First-principles data

According to DFT-r2SCAN, Sc$_{2}$GaAlO$_{6}$ [No. 146] (remark: doubtful: it includes the strain energy of another functional's geometry) has a formation energy from the elements of -3.2 eV atom⁻¹.
According to DFT-PBE, TiSnS$_{4}$ [No. 74] (uniaxial strain ∥ [010]: +1%) has a strain energy E$_{s}$ of 0.332 meV per atom and a uniaxial stress (+ tensile, − compressive) of 0.544 GPa.